First-principles data

With PBEsol on HSE06 geometries, we obtain for the mean line of the regular Al atoms inside the Al0.25Ga0.75N in a stack of Al₂O₃/Al₀.₂₅Ga₀.₇₅N(0001) stack (remark: one small model of the interface; the glass has partly ordered; the frozen core made Al's shifts 12% off in test molecules) a site-to-site standard deviation of the initial-state Al 2p binding energy shift of 0.08 eV.
With r2SCAN molecular dynamics, we obtain for one impact of a neutral 6.8 eV Xe atom on clean Pt(111) (incident angle 30° (0° = normal), undeflected path 1.75 Å from one Pt and 1.50 Å from a second, both in the top layer, sample at 0 K, depths referenced to the topmost host atom, negative outward) (remark: one trajectory, not a mean) a projectile depth position (t = 1.3 fs) of -4.41 Å, a projectile depth position (t = 24 fs) of -3.78 Å, a projectile depth position (t = 44.4 fs) of -3.21 Å, a projectile depth position (t = 64.9 fs) of -2.65 Å, a projectile depth position (t = 86.4 fs) of -2.11 Å and a projectile depth position (t = 96.3 fs) of -1.92 Å.